{"compound": "(11-20)-oriented CaHgO2 surface", "space_group": "No. 194", "system": "thickness t = 8.9 Å", "method": "r²SCAN+D3(BJ)-ATM", "electron affinity [eV]": 2.2}